DFT results

zinc blende GaN with Gd on 41.7% of the cation sites (stress-free, one quasi-random Ga28Gd20N48 cell) was studied in DFT-LDA (remark: not checked against measurements), where its energy relative to the wurtzite-type (B4) structure equals 67.3 meV per formula unit.
zinc blende Al0.67Sc0.33N with La on 4.17% of the cation sites (stress-free, one quasi-random Al30Sc16La2N48 cell) was studied in r²SCAN+rVV10 (remark: not checked against measurements), where its energy relative to the wurtzite-type (B4) structure equals 121.8 meV per formula unit.
cubic (B1) Al₀.₆₇Sc₀.₃₃N with 2.08% cation-site Mg and 2.08% anion-site O substitution (unstressed, disorder represented by a single Al₃₁Sc₁₆MgN₄₇O quasirandom cell) was studied in DFT (r2SCAN) (remark: the same calculation in r2SCAN+rVV10 missed its lab check), where its energy relative to the wurtzite-type (B4) structure equals 139.1 meV per formula unit.
Ca/Zr co-substituted AlN in the layered hexagonal phase, kept flat, with cation-site fractions of 4.17% and 4.17%, respectively (unstressed, disorder represented by a single Al₄₄Ca₂Zr₂N₄₈ quasirandom cell) was studied in DFT-LDA (remark: not checked against measurements), where its energy relative to the wurtzite-type (B4) structure equals 156.7 meV per formula unit.
Within r²SCAN+rVV10, layered hexagonal (held flat) Al0.75Sc0.25N with O on 6.25% of the anion sites and compensating vacancies on 2.08% of the cation sites (stress-free, one quasi-random Al35Sc12N45O3 cell) (remark: not checked against measurements) is found to have an energy relative to the wurtzite-type (B4) structure of 119.4 meV per formula unit.
sphalerite-type GaN with 4.17% Be occupancy of the cation sites and 4.17% O occupancy of the anion sites (unstressed, disorder represented by a single Ga₄₆Be₂N₄₆O₂ quasirandom cell) was studied in DFT (r2SCAN) (remark: not checked against measurements), where its energy relative to the wurtzite-type (B4) structure equals 14.4 meV per formula unit.
zinc-blende-type GaN alloyed with Ca and Zr at cation fractions of 25% and 25%, respectively (unstressed, disorder represented by a single Ga₂₄Ca₁₂Zr₁₂N₄₈ quasirandom cell) was studied in DFT-LDA (remark: not checked against measurements), where its energy relative to the wurtzite-type (B4) structure equals 105.9 meV per formula unit.
(Ca, Nb)-codoped GaN in the rocksalt structure (4.17% and 2.08% of cation sites, respectively) (unstressed, disorder represented by a single Ga₄₅Ca₂NbN₄₈ quasirandom cell) was studied in r²SCAN+rVV10 (remark: this method missed its lab check), where its energy relative to the wurtzite-type (B4) structure equals 768.8 meV per formula unit.
Within HSE06 on r²SCAN+rVV10 geometries, gallium-doped Al₀.₈₃Sc₀.₁₇N, rocksalt phase, doping level 16.7% of cation sites (unstressed, disorder represented by a single Al₃₂Sc₈Ga₈N₄₈ quasirandom cell) (remark: the same calculation in r2SCAN+rVV10 missed its lab check) is found to have an energy relative to the wurtzite-type (B4) structure of 311.6 meV per formula unit.
Within HSE06 on r²SCAN+rVV10 geometries, scandium-doped AlN, rocksalt phase, doping level 8.33% of cation sites (unstressed, disorder represented by a single Al₄₄Sc₄N₄₈ quasirandom cell) (remark: the same calculation in r2SCAN+rVV10 missed its lab check) is found to have an energy relative to the wurtzite-type (B4) structure of 244.3 meV per formula unit.
Within HSE06 on r²SCAN+rVV10 geometries, layered hexagonal Al₀.₇₅Sc₀.₂₅N, held flat, with Zr substituted on 6.25% of cation sites and 2.08% of cation sites left vacant for charge compensation (unstressed, disorder represented by a single Al₃₂Sc₁₂Zr₃N₄₈ quasirandom cell) (remark: not checked against measurements) is found to have an energy relative to the wurtzite-type (B4) structure of 81.7 meV per formula unit.
h-BN-like Al₀.₇₅Sc₀.₂₅N with 12.5% Y substitution on the cation sublattice, layers constrained to be planar (unstressed, disorder represented by a single Al₃₀Sc₁₂Y₆N₄₈ quasirandom cell) was studied in r²SCAN+rVV10 (remark: not checked against measurements), where its energy relative to the wurtzite-type (B4) structure equals 115.3 meV per formula unit.
layered h-Al₀.₆₇Sc₀.₃₃N (constrained flat) with 6.25 cat.% Be and charge-compensating nitrogen vacancies (2.08% of N sites) (unstressed, disorder represented by a single Al₂₉Sc₁₆Be₃N₄₇ quasirandom cell) was studied in DFT-LDA (remark: not checked against measurements), where its energy relative to the wurtzite-type (B4) structure equals 48.3 meV per formula unit.
zinc blende Al0.83Sc0.17N with Ga on 8.33% of the cation sites (stress-free, one quasi-random Al36Sc8Ga4N48 cell) was studied in DFT (r2SCAN) (remark: not checked against measurements), where its energy relative to the wurtzite-type (B4) structure equals 69.0 meV per formula unit.
boron-doped Al₀.₇₅Sc₀.₂₅N, rocksalt phase, doping level 2.08% of cation sites (unstressed, disorder represented by a single Al₃₅Sc₁₂BN₄₈ quasirandom cell) was studied in DFT (r2SCAN) (remark: the same calculation in r2SCAN+rVV10 missed its lab check), where its energy relative to the wurtzite-type (B4) structure equals 207.9 meV per formula unit.
Within r²SCAN+rVV10, zinc-blende-type GaN alloyed with Mg and Hf at cation fractions of 8.33% and 8.33%, respectively (unstressed, disorder represented by a single Ga₄₀Mg₄Hf₄N₄₈ quasirandom cell) (remark: not checked against measurements) is found to have an energy relative to the wurtzite-type (B4) structure of 17.7 meV per formula unit.